Hf3Sn (space group P4_2/n) / r2SCAN+rVV10 / ΔH_f -0.3 eV/atom